DFT results

transition-state theory on rev-vdW-DF2//r²SCAN+rVV10 run on bare Ir(111), reaction BuSH → C4H9S* + H* (by C-H scission; BuSH = butanethiol), 1.02 nm² cell, gas at 10 Pa (remark: this method missed its lab check on sticking probabilities; assumes that the H is carried off; with estimated vibrations) finished: log10 of the net rate per site in s⁻¹ at 150 °C, ignoring competing reactions = 4.4, log10 of the net rate per site in s⁻¹ at 250 °C, ignoring competing reactions = 4.4, log10 of the net rate per site in s⁻¹ at 350 °C, ignoring competing reactions = 4.3, log10 of the net rate per site in s⁻¹ at 450 °C, ignoring competing reactions = 4.3